Simulation summary

r2SCAN+rVV10 predicts that defect chalcopyrite Ga2ZnS4 has a G of 33 GPa and a modulus of elasticity in tension of 82 GPa.
r2SCAN predicts that Al5Ru6Nb (No. 71) has a G of 117 GPa and a modulus of elasticity in tension of 299 GPa.
r2SCAN gives CaB4 (Pnma) a G of 139 GPa and a modulus of elasticity in tension of 321 GPa.
r2SCAN+rVV10 gives Zn4TeS3 (No. 215) a G of 32 GPa and a modulus of elasticity in tension of 83 GPa.
r2SCAN+U predicts that Zn2WO4 (C2/c) has a G of 45 GPa and a modulus of elasticity in tension of 117 GPa.
r2SCAN gives In2Mg3Se6 (No. 12) a G of 34 GPa and a modulus of elasticity in tension of 83 GPa.
r2SCAN gives ZrSc (No. 187) a G of 41 GPa and a modulus of elasticity in tension of 104 GPa.
r2SCAN predicts that ZrMgN2 (No. 141) has a G of 143 GPa and a modulus of elasticity in tension of 345 GPa.